Simulation summary

* diamond (carbon), substitutional vanadium dopant: DFT (r2SCAN) dNN(V–C) at q = +1 1.75 Å, Δr(V) from the lattice site, q = +1 0.53 Å